DFT results

1. rhombohedral ScAuO2 [No. 166], lattice fixed to that of AgScO2: PBEsol+U average electron effective mass 0.60 m₀
2. monoclinic SbIn3Se6 [No. 11]: DFT-PBEsol average electron effective mass 0.23 m₀
3. orthorhombic tungsten trioxide [No. 60], +3.6% uniaxial strain parallel to [001]: DFT-HSE06 (remark: doubtful) average electron effective mass 0.40 m₀ [measured: unstrained WO3 (P21/c): electron mass 0.9 m_e (298 K, approximate value)]
4. tetragonal Sn2CsBr5 [No. 140], -1.5% uniaxial strain parallel to [110]: DFT-PBEsol (remark: doubtful) average electron effective mass 0.40 m₀
5. orthorhombic C26H18N4Ni [No. 36], at a pressure of 1.5 GPa: r2SCAN+rVV10 (remark: doubtful) average electron effective mass 2.08 m₀
6. monoclinic sodium tin trichloride [No. 6]: DFT-PBEsol average electron effective mass 0.78 m₀
7. Ca2ZrSnO6 [Pmm2]: DFT-HSE06 average electron effective mass 0.41 m₀
8. monoclinic Cs2SiS3 [No. 12], +1% uniaxial strain parallel to [100]: DFT-r2SCAN average electron effective mass 1.48 m₀